| compound | case | functional | remark | log10 rate of the lowest-barrier H2 diffusion hop, in s⁻¹, charge state 0, T = 100 °C | log10 rate of the lowest-barrier H2 diffusion hop, in s⁻¹, charge state 0, T = 250 °C | log10 rate of the lowest-barrier H2 diffusion hop, in s⁻¹, charge state 0, T = 400 °C |
|---|---|---|---|---|---|---|
| intact H2 molecule in the interstitial space of amorphous In–Ga–Zn oxide (In/Ga/Zn = 1/3/6) | mean over sites beside voids | HSE06 (relaxed in HSE06) + transition-state theory with r2SCAN prefactors | a learned potential made the glass; not checked against measurements | -1.3 | 2.5 | 4.7 |